Calculated properties

Crystal & Symmetry & System & Theory & Remark & Surface energy σ [J m⁻²] \\
\hline
(1 0 0) Fe$_{3}$Ni$_{2}$ surface & C2/m & 11.3 Å slab & LDA & doubtful: it includes the strain energy of another functional's geometry & 2.70 \\
MnFe5 & P2/m & (100) surface, 7.2 Å film & MACE-MPA-0 (machine-learned potential) & - & 2.92 \\
(11$\bar{2}$0) aluminium diboride surface & P6/mmm & 9.0 Å slab & GGA-PBE & doubtful: it includes the strain energy of another functional's geometry & 2.26 \\
(11$\bar{2}$0) AlInO$_{4}$Zn surface & R3m & 6.6 Å slab & SevenNet-l3i5 (machine-learned potential) & - & 1.00 \\
(11$\bar{2}$0) HfO$_{3}$Pd surface & R$\bar{3}$ & 11.0 Å slab & r²SCAN & doubtful: it includes the strain energy of another functional's geometry & -0.28 \\
(10$\bar{1}$0) ordered KCl$_{0.5}$Br$_{0.5}$ surface & R$\bar{3}$m & 7.6 Å slab & rSCAN & doubtful: it includes the strain energy of another functional's geometry & 0.36 \\
GeO2 & I41/amd & (001) surface, 11.4 Å film & GGA-PBE & - & 1.76 \\
(1 0 0) CoNi$_{2}$Si$_{6}$ surface & I4/mmm & 5.7 Å slab & GGA-PBE & doubtful: it includes the strain energy of another functional's geometry & 1.48 \\
(1 1 0) NiPdSi$_{2}$ surface & Pmm2 & 4.6 Å slab & SevenNet-l3i5 (machine-learned potential) & - & 0.89 \\
1T-LiTiS2 & P-3m1 & (10-10) surface, 8.8 Å film & GGA-PBE & doubtful: it includes the strain energy of another functional's geometry & 0.53 \\
(1 0 0) AgLiSe surface & P2$_{1}$ & 8.2 Å slab & PET-OMat-S (machine-learned potential) & - & 0.25 \\
(0 1 0) GaLi$_{2}$ surface & Cmcm & 9.4 Å slab & SCAN & doubtful: it includes the strain energy of another functional's geometry & 1.26 \\
CdZn2SSe2 & Cm & (010) surface, 4.1 Å film & MACE-MPA-0 (machine-learned potential) & - & 0.23 \\
Mo3CrN4 & P-3m1 & (10-10) surface, 4.9 Å film & PET-OMat-S (machine-learned potential) & - & 1.38 \\
TiPtSi2 & Pmn21 & (100) surface, 8.1 Å film & GGA-PBE & doubtful: it includes the strain energy of another functional's geometry & 1.02 \\
(1 0 0) iridium dioxide surface & P4$_{2}$/mnm & 6.8 Å slab & GGA-PBE & - & 1.89 \\
(11$\bar{2}$0) Pd$_{2}$ScSn$_{2}$Ta surface & R3m & 6.7 Å slab & GGA-PBE & - & 1.60 \\
(1 1 0) Al$_{3}$IrNiRh surface & P4mm & 4.2 Å slab & GGA-PBE & - & 1.84 \\
(11$\bar{2}$0) ordered In$_{0.4}$Ga$_{0.4}$Al$_{0.2}$As surface & R3m & 8.4 Å slab & GGA-PBE & - & 0.48 \\
(1 0 0) BiClO$_{2}$Sr surface & Cmcm & 5.7 Å slab & r²SCAN+D3(BJ) & doubtful: it includes the strain energy of another functional's geometry & 0.97 \\
(10$\bar{1}$1) lithium orthotellurate surface & R$\bar{3}$ & 15.0 Å slab & PET-OMAD-S (machine-learned potential) & - & 0.54 \\
w-BN & P63mc & (11-20) surface, 12.8 Å film & RPBE & doubtful: it includes the strain energy of another functional's geometry & 2.24 \\
(11$\bar{2}$0) AsGaInN surface & R3m & 3.6 Å slab & PET-OMat-S (machine-learned potential) & - & -0.01 \\
(101) CeFe2Si2 surface & I4/mmm & thickness t = 10.9 Å & LDA & doubtful & 2.58 \\